Computed values

Within VASP (PBEsol, Makov-Payne), fourfold vacancy beside two Sn in polar HfO2 at Δμ(O) = −2 eV (remark: Fermi level 2 eV below the conduction edge) is found to have a formation energy of the defect of 2.77 eV.